formula & space group & method & calculated VBM–CBM gap [eV] \\
\hline
WHfS$_{3}$Se & P3m1 & GGA-PBE & 0.00 \\